DFT results

Formula & Space group & System & Theory & Electron affinity χ [eV] \\
\hline
ordered Ga₀.₂₅Al₁.₇₅O₃ & R-3 & (10-11) slab, terminated by 4 O over GaAl₃, from the bulk band edges & HSE06 hybrid DFT & 0.57 \\
triclinic silver dimolybdate & - & (0 1 0) slab, terminated by 2 O over O, from the bulk band edges & HSE06 hybrid DFT & 3.76 \\
SbAsTe₃ & C2/m & (1 0 0) slab, terminated by Te over AsTe, from the bulk band edges & r2SCAN+rVV10 & 4.47 \\
La₃YO₆ & R-3 & (14-50) slab, terminated by O over LaO, from the bulk band edges & r2SCAN meta-GGA & 0.24 \\
YAlGeO₅ & Pbam & (0 1 0) slab, terminated by 2 O over Y, from the bulk band edges & HSE06 hybrid DFT & 3.19 \\
Fe(TeO₃)F & P2₁/c & (0 0 1) slab, terminated by O over Te, from the bulk band edges & HSE06 hybrid DFT & 2.80 \\
half-Heusler ThPtSn & - & (1 1 1) slab, terminated by Sn over Pt, from the bulk band edges & r2SCAN meta-GGA & 3.88 \\
Ba₄As₂Te & I4₁/amd & (0 0 1) slab, terminated by half a plane of Te over 2 Ba, from the bulk band edges & r2SCAN+rVV10 & 2.25 \\
Sr2BN2I & P21/m & (001) surface, ending in N over B, from the bulk band edges & r2SCAN meta-GGA & 1.55 \\
ScSbSe₃ & P2₁/m & (0 0 1) slab, terminated by Se over Se and Sb, from the bulk band edges & HSE06 hybrid DFT & 4.36 \\
rhodium vanadate & Cmcm & (1 1 0) slab, terminated by V over O, from the bulk band edges & r2SCAN meta-GGA & 6.91 \\
strontium germanate & P2₁/c & (1 0 0) slab, terminated by O over Sr, from the bulk band edges & HSE06 hybrid DFT & 0.82 \\
ordered Sn₀.₂₅Ge₀.₅Si₀.₂₅ & I-42d & (1 0 1) slab, terminated by Sn over Ge, from the bulk band edges & r2SCAN meta-GGA & 3.66 \\
Ba4CoNbO8 & Cmmm & (010) surface, ending in O over Ba2O, from the bulk band edges & r2SCAN+U & 1.40 \\
C14H12CdN8S2 & P-1 & (010) surface, ending in H over H and C, from the bulk band edges & r2SCAN+rVV10 & 3.75 \\
post-perovskite calcium stannate & - & (0 0 1) slab, terminated by CaO over O, from the bulk band edges & HSE06 hybrid DFT & 1.91 \\